Computed values

* C7NNb8 in P-3m1: DFT-PBEsol (remark: doubtful: it includes the strain energy of another functional's geometry) enthalpy of mixing ΔH_mix from the P63/mmc end members NbN and NbC -8.022 meV per atom